According to rev-vdW-DF2, Mn_3 cluster on an h-BN monolayer (unreacted with the surface) (remark: the same calculation in r2SCAN+rVV10 missed its lab check) has an energy of the heaped or upright form less the flat-lying form of -0.07 eV. At the HSE06 level, an interstitial H atom in a stack of amorphous SiO₂ between two Ru(0001) electrodes, with 1.1 excess O atoms per nm² (9.7 Å from the electrode's outer plane at interface 1, in the amorphous SiO2, 10.5×10¹³ per cm²) (remark: one site in one model; includes a false magnetism of the electrode) shows an equilibrium defect charge state at the electrode's Fermi level of 1 e, an electrons donated by the defect to the electrode (Bader) of 0.56, a d(H–O), shortest bond of the H atom of 1.02 angstrom and a q_B(H), the net Bader charge of 0.68 e. At the PBEsol on HSE06 geometries level, a fluorine–carbon defect pair (F_O–C_O) in monoclinic HfO₂ (charge 0, spin 1/2, on the O site with 4 Hf at a mean 2.20 Å and the O site with 3 Hf at a mean 2.08 Å, about C1 symmetry, nucleus: Hf with 5 O at 2.02 to 2.27 Å, 1 C at 2.19 Å and 1 F at 2.34 Å, 2.19 Å from the atom with the most spin) (remark: this charge is never the stable one) shows an integrated spin magnetization in the atom's Voronoi volume of 0.032 electrons. According to LDA, tetragonal P42/nmc Hf₀.₅Zr₀.₅O₂ with Mg substituting 6.25% of the cation sites and charge-compensating vacancies on 3.12% of the O sites (clamped to the polar phase's (111) plane at +2% biaxial strain, in its own lowest orientation, one quasi-random Hf15Zr15Mg2O62 cell) (remark: the same calculation in r2SCAN+rVV10 missed its lab check; the tetragonal cell is distorted, and is tetragonal only on average) has an average low-frequency dielectric constant at constant strain of 27.3, a static relative permittivity perpendicular to the film plane, strain held fixed, 4-fold axis inclined about 55° to the normal of 23.1, a lowest principal static dielectric constant at constant strain of 20.8, an intermediate principal clamped static permittivity ε^S of 29.0 and a largest principal static dielectric constant at fixed strain of 32.3. According to rev-vdW-DF2, the reaction cyclo[CH2CHCHCHCHCH]* → C6H6* + H* on Si-terminated C54-TiSi2(111) (remark: not checked against measurements) has a Δ_rE for separately adsorbed species of -0.54 eV. At the r2SCAN level, boron- and lutetium-codoped wurtzite AlN, with 8.33% and 8.33% of cation sites occupied, respectively (stress-free, one quasi-random Al40B4Lu4N48 cell, single domain) (remark: not checked against measurements) shows an elastic constant C11 of 357 GPa, an elastic constant C12 of 133 GPa, an elastic constant C13 of 119 GPa, an elastic constant C33 of 340 GPa and an elastic constant C44 of 109 GPa. At the rev-vdW-DF2//r²SCAN+rVV10 level, the reaction Mo(CO)6 → Mo(CO)5* + CO* at a full inhibitor layer of butanethiol (bound by BuSH → C4H9S* + ½ H2; 5.9 per nm²), less one molecule per cell, on bare Mo(110) surface (1.54 nm² cell) (remark: not checked against measurements; the inhibitors move aside, over an unknown barrier) shows a reaction energy from the separated reactants to the adsorbed products of -1.16 eV. At the r²SCAN+rVV10 level, monoclinic (P21/c) Hf₀.₅Zr₀.₅O₂ with La on 6.25% and Ga on 6.25% of cation sites and compensating vacancies on 3.12% of O sites (stress-free, one quasi-random Hf14Zr14La2Ga2O62 cell) shows an ECN of Ga of 4.6, an average bond distance of Ga to its bonded neighbors of 1.961 angstrom, an ECN of O of 3.3 and an average bond distance of O to its bonded neighbors of 2.126 angstrom.